First-principles data

a free-standing (001) slab of monoclinic (P21/c) Hf₀.₅Zr₀.₅O₂ with 6 cation layers (cations ordered in alternating Hf and Zr planes, 4 H₂O per surface, in-plane cell area 27 Å²) was studied in LDA on r²SCAN+rVV10 geometries (remark: not checked against measurements; some molecules are loosely bound and turn easily; sensitive to the arrangement of H), where its magnitude of the difference between its faces' vacuum levels equals 0.16 eV.